r²SCAN ΔSCF on r²SCAN+rVV10 geometries gives an S atom (bonded to 2 C, and to W of the surface) of intact adsorbed thiophene on clean W(110) surface (0.88 nm⁻² coverage) (remark: not checked against measurements; at best metastable, as a reacted form is lower) a core-level S 2p3/2 binding-energy shift (relative to S bonded to 2 C in gaseous thiophene, after adding the adsorbate-free surface's work function) of -1.64 eV, an initial-state part of the S 2p3/2 shift (relative to S bonded to 2 C in gaseous thiophene, after adding the adsorbate-free surface's work function) of 1.53 eV and a final-state (screening) part of the S 2p3/2 shift (relative to S bonded to 2 C in gaseous thiophene, after adding the adsorbate-free surface's work function) of -3.17 eV.
PBEsol on rescaled r²SCAN geometries predicts that a suspended (001)-oriented film, 1.18 nm in thickness, of niobium monoarsenide (NbAs) in I4₁md (8-atomic-layer slab, asymmetric termination, ordered H adsorption on the Nb-terminated top side at a coverage of 8.3 × 10¹⁴ atoms/cm²) (remark: this method missed its lab check on elements' work functions) has an electron work function W, mean of the top and bottom sides of 5.16 eV.
harmonic transition-state theory on rev-vdW-DF2 gives the reaction Co(PF2)* → Co* + PF2* on Al/Co-terminated CoAl(110) (remark: this method missed its lab check on barriers) a log10 of the forward rate constant in s⁻¹ at 200 °C of 11.2, a log10 of the forward rate constant in s⁻¹ at 300 °C of 11.4 and a log10 of the forward rate constant in s⁻¹ at 400 °C of 11.6.
r²SCAN on r²SCAN+rVV10 geometries predicts that one H2 molecule in SiCO glass without hydrogen (carbon content 9 at.%, represented by Si₄₂C₁₀O₆₄) (diffusion bottleneck of a single cell, in an Si9O9 ring, centered 2.41 Å from the closest atom of the guest-free glass, closest contact d(H–O) = 2.11 Å) (remark: not checked against measurements; the glass is a bond-switching model) has an E_a for permeation (highest transition state on the easiest route through the glass vs. the free gas) of 0.19 eV and a migration barrier from the lowest-energy site to the highest saddle point on the most favorable path through the glass of 0.24 eV.